Relaxed structures from a DFT study of an O vacancy near the interface of orthorhombic Hf0.5Zr0.5O2(100) on amorphous Al2O3

They can include metastable forms and reference structures, such as a clean host or a free molecule. Learned potentials proposed many of the starting structures, and made any amorphous part.

A periodic cell (Al54Hf25O180Zr25, charge +1, net moment 1 μB), relaxed in r2SCAN:
284
Lattice="11.3069 0 0 0.0483 11.343 0 0 0 24.4208" pbc="T T T"
O 7.129 3.957 0.012
O 6.206 1.598 0.059
O 3.624 8.193 0.11
O 7.517 8.714 0.126
O 4.497 10.788 0.102
O 1.403 3.402 0.175
O 4.71 4.485 0.222
O 8.631 6.125 0.154
O 10.091 10.083 0.382
O 9.031 2.183 0.525
O 11.143 6.449 0.52
O 1.822 10.983 0.528
Zr 6.462 11.089 0.892
Zr 4.157 6.396 1.04
Zr 1.933 1.638 1.141
Zr 8.884 4.249 1.133
Zr 11.108 8.325 1.226
Hf 5.56 3.041 1.444
Hf 1.082 5.071 1.406
Hf 9.893 0.613 1.542
Hf 7.561 7.214 1.5
Hf 3.256 9.738 1.454
O 3.807 1.817 1.845
O 8.185 10.944 1.963
O 10.677 4.043 2.081
O 1.552 8.623 2.074
O 5.941 6.159 2.227
O 9.448 7.926 2.415
O 0.425 1.139 2.497
O 7.318 3.412 2.549
O 2.811 5.646 2.528
O 5.096 10.229 2.479
O 6.108 1.202 2.658
O 3.872 8.009 2.728
O 1.675 3.371 2.808
O 8.391 5.665 2.793
O 10.588 10.272 2.867
O 0.392 6.421 3.097
O 7.1 8.537 3.105
O 2.66 10.989 3.118
O 9.411 1.764 3.227
O 4.886 3.907 3.223
Zr 4.432 0.588 3.669
Zr 8.81 9.661 3.705
Zr 11.166 2.884 3.781
Zr 2.114 7.463 3.792
Zr 6.611 5.122 3.861
Hf 7.573 1.845 4.061
Hf 3.083 4.179 4.082
Hf 9.899 6.369 4.076
Hf 5.341 8.628 4.095
Hf 0.812 10.916 4.101
O 7.701 11.123 4.621
O 10.069 4.34 4.686
O 5.433 6.593 4.694
O 0.97 8.892 4.662
O 2.399 5.845 5.128
O 9.225 8.093 5.089
O 4.701 10.371 5.11
O 0.147 1.287 5.157
O 6.949 3.524 5.186
O 5.734 1.318 5.312
O 1.468 3.483 5.41
O 8.111 5.82 5.377
O 3.565 8.12 5.388
O 10.366 10.374 5.436
O 8.821 2.008 5.832
O 4.332 4.271 5.811
O 11.145 6.568 5.815
O 6.631 8.842 5.807
O 2.141 11.125 5.806
Zr 8.752 4.077 6.429
Zr 4.231 6.36 6.424
Zr 11.004 8.632 6.416
Zr 6.494 10.903 6.38
Zr 1.891 1.755 6.52
Hf 9.944 0.6 6.737
Hf 5.493 2.882 6.736
Hf 0.964 5.121 6.723
Hf 7.775 7.412 6.715
Hf 3.261 9.693 6.741
O 3.781 1.718 7.231
O 6.09 6.236 7.241
O 10.604 3.941 7.284
O 1.539 8.599 7.3
O 8.3 10.8 7.304
O 2.731 5.635 7.709
O 0.423 1.082 7.769
O 7.263 3.406 7.774
O 9.527 7.938 7.77
O 5.043 10.192 7.793
O 6.139 1.151 8.011
O 8.467 5.657 7.99
O 3.901 7.944 8.002
O 10.635 10.191 8.045
O 1.595 3.369 8.091
O 0.38 6.268 8.44
O 9.385 1.759 8.489
O 4.891 3.969 8.475
O 7.162 8.485 8.454
O 2.672 10.835 8.477
Zr 6.631 5.154 9.024
Zr 2.122 7.372 9.017
Zr 4.393 0.571 9.051
Zr 11.086 2.857 9.096
Zr 8.831 9.701 9.103
Hf 0.816 10.799 9.32
Hf 7.593 1.855 9.43
Hf 3.101 4.001 9.382
Hf 9.892 6.392 9.364
Hf 5.388 8.568 9.413
O 5.365 6.527 9.822
O 3.183 1.954 9.918
O 0.93 8.794 9.917
O 10.055 4.365 9.994
O 7.703 11.177 9.964
O 0.185 1.178 10.327
O 2.437 5.724 10.251
O 6.996 3.585 10.376
O 9.306 8.108 10.427
O 4.739 10.329 10.501
O 8.062 5.89 10.551
O 10.301 10.428 10.643
O 5.73 1.348 10.714
O 1.305 3.47 10.75
O 3.524 8.057 10.667
O 6.798 8.897 10.997
O 8.889 2.022 11.164
O 4.353 4.224 11.216
O 11.123 6.597 11.185
O 2.104 10.902 11.187
Zr 1.879 1.544 11.551
Zr 4.105 6.272 11.649
Zr 8.62 4.17 11.677
Zr 11.065 8.753 11.669
Zr 6.515 10.865 11.715
Hf 0.806 5.05 11.916
Hf 7.887 7.425 11.974
Hf 3.392 9.536 12.122
Hf 10.008 0.616 12.187
Hf 5.343 2.745 12.224
O 5.912 6.849 12.336
O 10.45 4.115 12.667
O 2.36 5.93 12.746
O 8.443 10.683 12.709
O 3.431 1.973 12.763
O 1.512 8.537 12.796
O 0.39 1.634 12.953
O 7.1 3.401 12.987
O 8.323 5.721 13.114
O 9.684 8.089 13.145
O 11.119 10.362 13.124
O 6.119 0.929 13.222
O 5.206 9.803 13.174
O 3.82 7.713 13.439
O 7.389 8.274 13.835
O 9.419 1.974 13.919
O 1.369 3.876 13.913
Al 5.631 7.808 13.896
O 2.871 10.457 13.899
Al 10.966 2.977 13.964
O 4.419 3.821 14.114
Al 2.114 7.168 14.062
Al 8.679 9.52 14.094
Al 2.901 2.912 14.185
Al 1.202 9.931 14.208
Al 7.916 2.741 14.386
O 0.32 6.374 14.469
Al 7.689 5.76 14.766
O 5.935 6.098 14.79
Al 10.196 7.37 14.76
Al 6.406 0.352 14.857
Al 4.215 9.965 15.014
Al 4.483 5.184 15.197
O 1.585 8.436 15.296
O 7.79 10.575 15.273
O 8.092 4.158 15.435
Al 0.973 4.965 15.413
O 2.766 5.826 15.36
O 10.044 9.071 15.413
O 6.98 1.841 15.52
O 5.274 8.542 15.488
O 2.366 2.115 15.557
O 10.808 3.875 15.597
O 0.778 10.996 15.644
O 8.932 6.618 15.746
O 5.065 11.338 15.808
Al 1.672 0.916 16.514
O 3.236 9.953 16.528
Al 11.023 9.984 16.602
Al 9.376 4.006 16.67
O 4.456 4.888 16.948
Al 6.124 8.16 16.995
Al 2.217 8.651 16.958
Al 8.219 10.32 16.971
Al 7.324 2.004 17.215
O 1.173 5.236 17.229
O 9.077 2.344 17.279
O 7.862 8.644 17.333
O 6.654 6.47 17.417
Al 2.932 5.667 17.476
O 9.822 10.923 17.458
Al 4.344 11.013 17.497
O 0.483 1.415 17.749
Al 8.562 6.9 17.683
O 7.306 0.309 17.766
O 3.101 7.39 17.77
O 0.726 9.186 17.821
O 2.799 0.651 17.865
Al 5.945 4.874 17.91
O 5.345 9.431 17.916
O 6.444 3.224 17.967
O 8.978 5.091 18
Al 10.127 1.229 18.191
O 10.339 7.16 18.261
Al 0.225 5.859 18.605
O 5.062 0.285 19.019
Al 1.651 1.102 19.18
O 3.112 5.356 19.3
Al 0.051 8.348 19.31
Al 6.901 0.105 19.479
O 1.221 7.009 19.497
Al 4.994 9.245 19.602
O 5.853 4.975 19.672
O 7.982 6.831 19.718
O 10.182 2.103 19.774
O 1.666 2.855 19.751
O 10.848 4.736 19.779
Al 3.063 7.254 19.758
O 3.216 9.221 19.835
O 4.988 7.505 19.869
Al 9.037 5.142 19.956
O 0.531 11.201 19.981
O 8.744 0.163 20.071
O 9.835 8.915 20.14
Al 3.047 3.891 20.24
O 4.442 2.843 20.297
O 8.117 3.702 20.315
Al 6.305 6.489 20.342
Al 4.447 1.092 20.446
O 6.793 1.634 20.373
Al 0.07 3.198 20.414
Al 6.264 3.389 20.412
O 6.426 10.004 20.351
O 2.763 0.565 20.526
Al 8.586 1.971 20.644
Al 2.055 10.258 20.749
Al 10.247 10.608 20.662
O 0.832 8.951 20.979
Al 8.908 7.71 21.136
O 9.317 6.003 21.565
O 3.045 7.179 21.808
O 2.518 4.295 21.942
O 5.018 0.306 21.966
O 0.21 2.753 22.126
O 6.425 6.281 22.08
O 7.756 8.725 22.052
Al 6.339 10.3 22.094
O 6.19 3.55 22.242
O 8.72 2.076 22.418
O 0.473 6.352 22.445
Al 0.285 8.113 22.41
O 2.788 10.11 22.424
O 10.303 10.574 22.417
Al 2.136 5.904 22.641
O 5.304 8.912 22.569
Al 3.598 8.564 22.796
Al 1.791 2.977 22.917
O 9.88 7.992 22.911
Al 3.658 0.148 23.104
Al 6.597 7.797 23.118
Al 7.227 2.514 23.318
Al 10.064 6.005 23.282
O 2.747 1.607 23.408
Al 10.182 2.464 23.428
Al 6.056 4.995 23.386
Al 8.869 9.589 23.401
O 7.451 10.886 23.375
O 10.052 4.229 23.775
O 0.829 8.936 23.836
Al 0.263 10.679 23.814
O 11.165 1.094 24.23
O 5.929 6.694 24.337
O 2.429 5.84 24.376

A periodic cell (Al54Hf25O180Zr25, charge +2), relaxed in r2SCAN:
284
Lattice="11.3069 0 0 0.0483 11.343 0 0 0 24.4208" pbc="T T T"
O 6.21 1.598 0.026
O 3.633 8.189 0.099
O 7.509 8.736 0.138
O 4.51 10.795 0.113
O 1.422 3.392 0.193
O 4.726 4.485 0.226
O 8.64 6.129 0.152
O 10.104 10.081 0.383
O 9.061 2.187 0.546
O 11.153 6.442 0.521
O 1.828 10.979 0.527
Zr 6.512 11.073 0.829
Zr 4.173 6.393 1.024
Zr 1.956 1.622 1.147
Zr 8.899 4.248 1.125
Zr 11.107 8.32 1.22
Hf 5.578 3.028 1.433
Hf 1.084 5.074 1.395
Hf 3.248 9.722 1.428
Hf 9.909 0.611 1.543
Hf 7.571 7.215 1.497
O 3.823 1.803 1.905
O 8.202 10.933 1.957
O 10.697 4.045 2.094
O 1.544 8.65 2.082
O 5.942 6.176 2.24
O 9.451 7.934 2.411
O 0.44 1.145 2.508
O 7.312 3.42 2.547
O 2.805 5.685 2.525
O 5.137 10.199 2.464
O 6.159 1.186 2.602
O 3.864 8.027 2.73
O 1.718 3.365 2.841
O 8.405 5.659 2.792
O 10.594 10.28 2.877
O 0.394 6.449 3.096
O 7.114 8.522 3.118
O 2.679 11.023 3.097
O 9.421 1.771 3.236
O 4.871 3.902 3.216
Zr 4.52 0.464 3.575
Zr 8.811 9.663 3.703
Zr 11.179 2.883 3.785
Zr 2.105 7.502 3.795
Zr 6.622 5.112 3.855
Hf 7.577 1.844 4.055
Hf 3.084 4.291 4.059
Hf 9.907 6.372 4.08
Hf 5.357 8.568 4.106
Hf 0.809 10.933 4.107
O 7.676 11.127 4.613
O 10.125 4.348 4.713
O 5.408 6.557 4.698
O 1.004 8.937 4.691
O 2.369 5.873 5.133
O 9.233 8.094 5.09
O 4.718 10.326 5.083
O 0.146 1.296 5.186
O 6.949 3.517 5.183
O 5.667 1.327 5.258
O 1.599 3.416 5.411
O 8.116 5.81 5.372
O 3.569 8.106 5.402
O 10.367 10.381 5.439
O 8.801 2.001 5.831
O 4.325 4.26 5.784
O 11.152 6.58 5.821
O 6.636 8.827 5.811
O 2.223 11.21 5.751
Zr 8.745 4.071 6.44
Zr 10.989 8.636 6.432
Zr 6.472 10.899 6.369
Zr 4.225 6.351 6.451
Zr 1.837 1.734 6.625
Hf 5.487 2.888 6.736
Hf 0.946 5.106 6.727
Hf 7.778 7.404 6.723
Hf 3.245 9.696 6.726
Hf 9.903 0.591 6.752
O 3.765 1.752 7.208
O 6.09 6.232 7.239
O 10.604 3.913 7.279
O 1.529 8.63 7.307
O 8.274 10.788 7.297
O 2.716 5.617 7.703
O 0.372 1.065 7.809
O 7.254 3.407 7.779
O 9.52 7.931 7.778
O 5.013 10.194 7.77
O 6.121 1.15 7.989
O 8.468 5.647 7.989
O 3.884 7.941 8.004
O 1.561 3.362 8.127
O 10.607 10.184 8.056
O 0.372 6.259 8.425
O 7.149 8.477 8.449
O 2.637 10.883 8.437
O 9.355 1.762 8.49
O 4.88 3.979 8.463
Zr 4.38 0.57 9.048
Zr 6.628 5.153 9.031
Zr 2.11 7.365 9.022
Zr 11.051 2.849 9.134
Zr 8.807 9.694 9.119
Hf 0.795 10.787 9.339
Hf 7.571 1.856 9.441
Hf 3.096 3.995 9.393
Hf 9.888 6.393 9.374
Hf 5.378 8.559 9.416
O 5.355 6.522 9.817
O 3.169 1.947 9.911
O 0.919 8.784 9.917
O 10.04 4.369 9.997
O 7.688 11.179 9.96
O 2.426 5.721 10.248
O 0.165 1.171 10.347
O 6.978 3.588 10.384
O 9.298 8.104 10.431
O 4.726 10.327 10.48
O 8.054 5.89 10.551
O 10.289 10.421 10.65
O 5.715 1.347 10.711
O 3.515 8.052 10.663
O 1.295 3.463 10.771
O 6.796 8.899 10.985
O 8.884 2.026 11.157
O 4.341 4.218 11.21
O 11.118 6.591 11.182
O 2.096 10.897 11.173
Zr 1.869 1.539 11.563
Zr 8.606 4.173 11.689
Zr 4.096 6.269 11.651
Zr 11.055 8.749 11.68
Zr 6.501 10.863 11.72
Hf 0.798 5.047 11.932
Hf 7.879 7.426 11.979
Hf 3.38 9.53 12.122
Hf 9.997 0.617 12.198
Hf 5.335 2.746 12.234
O 5.903 6.853 12.33
O 10.437 4.112 12.672
O 2.357 5.928 12.747
O 8.432 10.681 12.707
O 3.424 1.971 12.764
O 1.505 8.536 12.794
O 0.383 1.631 12.964
O 7.094 3.401 12.994
O 8.311 5.724 13.117
O 9.677 8.088 13.149
O 11.113 10.363 13.125
O 6.114 0.932 13.225
O 5.196 9.804 13.153
O 3.813 7.714 13.434
O 7.379 8.279 13.833
O 9.408 1.972 13.921
O 1.361 3.876 13.913
Al 5.623 7.806 13.893
O 2.864 10.459 13.894
Al 10.958 2.975 13.971
O 4.415 3.822 14.105
Al 2.11 7.167 14.066
Al 8.671 9.523 14.099
Al 2.895 2.913 14.187
Al 1.195 9.934 14.214
Al 7.909 2.745 14.397
O 0.317 6.372 14.465
Al 7.684 5.766 14.774
O 5.929 6.101 14.785
Al 10.199 7.375 14.766
Al 6.402 0.361 14.865
Al 4.205 9.97 15.015
Al 4.48 5.183 15.195
O 1.58 8.437 15.295
O 7.786 10.583 15.274
O 8.085 4.164 15.443
Al 0.969 4.965 15.416
O 2.764 5.824 15.358
O 10.042 9.078 15.413
O 6.967 1.852 15.532
O 5.267 8.548 15.479
O 2.365 2.119 15.56
O 10.803 3.876 15.599
O 0.776 11.001 15.646
O 8.933 6.622 15.747
O 5.057 11.342 15.806
Al 1.676 0.918 16.518
O 3.226 9.96 16.528
Al 11.02 9.99 16.606
Al 9.374 4.012 16.674
O 4.458 4.884 16.944
Al 6.124 8.162 16.985
Al 2.213 8.651 16.958
Al 8.217 10.325 16.973
Al 7.32 2.011 17.227
O 1.173 5.236 17.23
O 9.073 2.351 17.283
O 7.862 8.648 17.329
O 6.656 6.472 17.407
Al 2.933 5.665 17.474
O 9.82 10.93 17.462
Al 4.342 11.013 17.495
Al 8.563 6.905 17.683
O 7.303 0.313 17.77
O 0.488 1.417 17.752
O 3.101 7.39 17.766
O 0.724 9.188 17.822
O 2.806 0.657 17.871
Al 5.946 4.879 17.908
O 5.342 9.431 17.902
O 6.442 3.222 18.005
O 8.973 5.095 18.004
Al 10.132 1.238 18.187
O 10.34 7.159 18.266
Al 0.229 5.859 18.609
O 5.062 0.26 19.031
Al 1.656 1.107 19.185
O 3.115 5.357 19.298
Al 0.055 8.348 19.31
Al 6.91 0.1 19.482
O 1.225 7.011 19.499
Al 4.995 9.258 19.589
O 5.851 4.988 19.668
O 7.981 6.837 19.716
Al 3.069 7.257 19.749
O 10.187 2.1 19.779
O 1.669 2.858 19.755
O 10.849 4.734 19.781
O 3.218 9.226 19.835
O 4.988 7.517 19.866
Al 9.039 5.14 19.951
O 0.54 11.203 19.985
O 8.746 0.161 20.084
O 9.843 8.917 20.143
Al 3.053 3.89 20.236
O 4.446 2.84 20.281
O 8.121 3.7 20.313
Al 6.303 6.499 20.338
O 6.445 9.986 20.339
Al 4.453 1.092 20.445
O 6.795 1.63 20.378
Al 0.074 3.198 20.419
Al 6.267 3.389 20.373
O 2.768 0.572 20.54
Al 8.591 1.97 20.645
Al 2.06 10.262 20.75
Al 10.255 10.61 20.661
O 0.839 8.952 20.984
Al 8.909 7.709 21.121
O 9.32 6.006 21.563
O 3.054 7.175 21.806
O 2.53 4.287 21.947
O 5.035 0.299 21.962
O 0.221 2.75 22.135
O 6.428 6.293 22.078
O 7.771 8.724 22.059
Al 6.358 10.291 22.073
O 6.182 3.566 22.218
O 8.724 2.082 22.424
O 0.481 6.348 22.447
Al 0.296 8.11 22.41
O 2.798 10.112 22.429
O 10.313 10.57 22.418
Al 2.145 5.898 22.633
O 5.317 8.918 22.574
Al 3.609 8.562 22.779
Al 1.804 2.971 22.925
O 9.894 7.988 22.926
Al 3.678 0.147 23.099
Al 6.605 7.801 23.118
Al 7.208 2.525 23.276
Al 10.071 6.006 23.271
O 2.771 1.607 23.43
Al 10.19 2.461 23.43
Al 6.068 4.998 23.371
Al 8.895 9.584 23.389
O 7.477 10.89 23.351
O 10.069 4.231 23.781
O 0.843 8.931 23.839
Al 0.273 10.675 23.808
O 11.177 1.088 24.233
O 5.945 6.695 24.341
O 7.144 3.952 24.417
O 2.441 5.834 24.373

A periodic cell (Al54Hf25O180Zr25), relaxed in r2SCAN:
284
Lattice="11.3069 0 0 0.0483 11.343 0 0 0 24.4208" pbc="T T T"
O 7.116 3.964 0.035
O 6.196 1.597 0.088
O 3.616 8.192 0.112
O 7.519 8.7 0.119
O 4.483 10.789 0.094
O 1.39 3.409 0.165
O 4.695 4.482 0.222
O 8.626 6.122 0.158
O 10.08 10.085 0.38
O 8.988 2.177 0.495
O 11.135 6.456 0.513
O 1.813 10.99 0.529
Zr 6.422 11.095 0.946
Zr 1.916 1.651 1.143
Zr 8.873 4.252 1.145
Zr 4.141 6.393 1.05
Zr 11.106 8.327 1.232
Hf 1.08 5.072 1.414
Hf 9.875 0.617 1.545
Hf 5.546 3.045 1.457
Hf 7.55 7.213 1.504
Hf 3.261 9.741 1.465
O 3.786 1.832 1.831
O 8.172 10.952 1.969
O 10.661 4.037 2.071
O 1.555 8.607 2.068
O 5.933 6.151 2.222
O 9.447 7.923 2.415
O 0.413 1.137 2.494
O 2.802 5.638 2.518
O 5.099 10.203 2.458
O 7.316 3.404 2.551
O 6.06 1.209 2.701
O 3.871 7.997 2.73
O 1.644 3.387 2.784
O 8.377 5.667 2.794
O 10.585 10.274 2.859
O 0.38 6.408 3.094
O 7.102 8.533 3.109
O 2.66 10.963 3.129
O 9.398 1.764 3.216
O 4.888 3.914 3.231
Zr 4.348 0.677 3.747
Zr 8.816 9.657 3.711
Zr 11.165 2.882 3.781
Zr 2.117 7.431 3.789
Zr 6.595 5.126 3.867
Hf 7.562 1.838 4.064
Hf 3.083 4.075 4.117
Hf 9.89 6.362 4.075
Hf 5.332 8.661 4.082
Hf 0.819 10.915 4.1
O 0.953 8.868 4.646
O 7.712 11.114 4.624
O 10.032 4.331 4.668
O 5.447 6.615 4.694
O 0.126 1.276 5.148
O 2.406 5.824 5.131
O 9.217 8.087 5.089
O 4.689 10.392 5.12
O 6.938 3.522 5.182
O 5.769 1.302 5.35
O 1.38 3.52 5.408
O 8.102 5.819 5.382
O 3.559 8.127 5.378
O 10.361 10.364 5.431
O 8.824 2.007 5.832
O 4.339 4.294 5.836
O 11.135 6.56 5.811
O 6.624 8.847 5.808
O 2.104 11.085 5.829
Zr 1.949 1.769 6.432
Zr 8.749 4.07 6.421
Zr 4.227 6.369 6.407
Zr 11.011 8.626 6.402
Zr 6.506 10.899 6.386
Hf 9.972 0.604 6.727
Hf 5.479 2.872 6.726
Hf 0.975 5.131 6.721
Hf 7.767 7.412 6.711
Hf 3.266 9.691 6.742
O 6.085 6.243 7.246
O 3.789 1.697 7.263
O 10.595 3.962 7.29
O 1.543 8.577 7.293
O 8.313 10.803 7.309
O 2.738 5.647 7.718
O 0.441 1.089 7.754
O 7.256 3.403 7.767
O 9.525 7.937 7.764
O 5.053 10.19 7.804
O 6.146 1.145 8.028
O 8.459 5.658 7.993
O 3.906 7.948 8.003
O 10.648 10.186 8.035
O 1.611 3.381 8.067
O 0.381 6.276 8.448
O 9.393 1.764 8.485
O 4.892 3.961 8.486
O 7.165 8.49 8.457
O 2.685 10.807 8.496
Zr 6.625 5.151 9.016
Zr 2.124 7.377 9.014
Zr 4.396 0.57 9.052
Zr 11.107 2.855 9.063
Zr 8.842 9.703 9.088
Hf 0.821 10.814 9.301
Hf 7.6 1.854 9.418
Hf 3.098 4.005 9.371
Hf 9.889 6.387 9.354
Hf 5.388 8.57 9.409
O 5.365 6.528 9.826
O 3.189 1.958 9.925
O 0.933 8.803 9.915
O 10.063 4.36 9.994
O 7.71 11.172 9.966
O 0.186 1.182 10.325
O 2.438 5.726 10.254
O 7.002 3.58 10.37
O 9.307 8.106 10.422
O 4.743 10.326 10.514
O 8.061 5.886 10.552
O 10.303 10.431 10.635
O 5.734 1.345 10.716
O 1.309 3.471 10.735
O 3.525 8.059 10.671
O 6.795 8.893 11.006
O 8.886 2.017 11.17
O 4.357 4.227 11.225
O 11.125 6.601 11.186
O 2.11 10.906 11.194
Zr 1.885 1.548 11.542
Zr 4.106 6.272 11.648
Zr 8.627 4.165 11.665
Zr 11.068 8.755 11.655
Zr 6.524 10.864 11.708
Hf 0.808 5.051 11.901
Hf 7.889 7.42 11.969
Hf 3.397 9.539 12.12
Hf 10.015 0.617 12.174
Hf 5.346 2.742 12.215
O 5.914 6.843 12.343
O 10.457 4.117 12.665
O 2.357 5.93 12.746
O 8.449 10.682 12.707
O 3.433 1.973 12.765
O 1.513 8.537 12.796
O 0.395 1.636 12.95
O 7.1 3.4 12.983
O 8.329 5.717 13.114
O 9.685 8.088 13.139
O 11.12 10.36 13.119
O 6.119 0.925 13.218
O 5.209 9.798 13.191
O 3.822 7.71 13.444
O 7.393 8.269 13.835
O 9.425 1.973 13.917
O 1.372 3.875 13.916
Al 5.635 7.808 13.897
O 2.872 10.455 13.902
Al 10.97 2.976 13.959
O 4.418 3.817 14.126
Al 2.113 7.169 14.059
Al 8.683 9.517 14.085
Al 2.901 2.908 14.187
Al 1.203 9.927 14.2
Al 7.92 2.736 14.376
O 0.317 6.374 14.475
Al 6.406 0.342 14.849
Al 7.69 5.75 14.761
O 5.938 6.093 14.796
Al 10.189 7.364 14.752
Al 4.219 9.96 15.01
Al 4.482 5.183 15.201
O 1.585 8.436 15.296
O 7.789 10.565 15.268
O 8.099 4.149 15.431
Al 0.971 4.964 15.411
O 2.764 5.827 15.363
O 10.043 9.064 15.41
O 6.99 1.828 15.509
O 5.275 8.535 15.495
O 2.36 2.111 15.558
O 10.811 3.87 15.598
O 0.776 10.99 15.64
O 8.927 6.614 15.745
O 5.068 11.334 15.809
Al 1.661 0.914 16.512
O 3.24 9.949 16.528
Al 11.021 9.976 16.596
Al 9.377 3.993 16.672
O 4.451 4.891 16.953
Al 6.12 8.155 17.003
Al 2.216 8.651 16.956
Al 8.216 10.312 16.966
Al 7.325 1.996 17.203
O 1.17 5.236 17.229
O 9.076 2.332 17.285
O 7.859 8.638 17.334
O 6.651 6.465 17.427
Al 2.928 5.67 17.476
O 9.818 10.912 17.451
Al 4.342 11.012 17.496
O 0.471 1.404 17.75
Al 8.56 6.893 17.68
O 7.299 0.301 17.757
O 3.099 7.392 17.772
O 0.726 9.186 17.82
O 2.791 0.647 17.86
O 6.444 3.225 17.931
Al 5.941 4.867 17.914
O 5.346 9.431 17.926
O 8.987 5.087 17.998
Al 10.115 1.21 18.21
O 10.335 7.164 18.257
Al 0.218 5.862 18.601
O 5.058 0.3 19.012
Al 1.643 1.101 19.175
O 3.11 5.358 19.3
Al 0.045 8.35 19.309
Al 6.894 0.11 19.472
O 1.217 7.011 19.491
Al 4.996 9.239 19.612
O 1.666 2.857 19.743
O 5.852 4.96 19.677
O 7.981 6.824 19.721
O 10.184 2.117 19.775
O 10.849 4.745 19.783
Al 3.059 7.255 19.762
O 3.216 9.219 19.836
O 4.99 7.498 19.868
O 8.758 0.175 20.035
Al 9.037 5.145 19.963
O 0.523 11.201 19.977
O 9.828 8.915 20.138
Al 3.045 3.893 20.241
O 4.44 2.844 20.315
O 8.114 3.707 20.316
Al 6.305 6.478 20.345
Al 4.439 1.091 20.447
O 6.797 1.637 20.366
Al 0.073 3.206 20.414
O 6.418 10.019 20.358
O 2.756 0.562 20.516
Al 6.265 3.388 20.453
Al 8.587 1.979 20.64
Al 2.051 10.256 20.748
Al 10.242 10.606 20.663
O 0.824 8.952 20.975
Al 8.906 7.71 21.147
O 9.312 6.001 21.571
O 3.038 7.184 21.803
O 2.51 4.302 21.936
O 5.003 0.309 21.966
O 7.742 8.719 22.046
O 0.209 2.759 22.122
O 6.416 6.269 22.081
Al 6.325 10.308 22.108
O 6.209 3.53 22.271
O 8.725 2.07 22.408
O 0.465 6.359 22.438
Al 0.275 8.119 22.411
O 2.78 10.111 22.419
O 10.295 10.582 22.415
Al 2.127 5.91 22.64
O 5.294 8.907 22.561
Al 3.589 8.566 22.805
Al 1.786 2.986 22.916
O 9.869 7.998 22.901
Al 3.643 0.152 23.108
Al 6.588 7.792 23.118
Al 10.06 6.005 23.294
O 2.735 1.612 23.395
Al 7.263 2.498 23.373
Al 10.178 2.468 23.423
Al 6.047 4.987 23.401
Al 8.849 9.593 23.411
O 7.437 10.884 23.385
O 10.039 4.227 23.773
O 0.82 8.943 23.832
Al 0.253 10.685 23.821
O 11.15 1.102 24.233
O 5.92 6.692 24.337
O 2.42 5.842 24.369
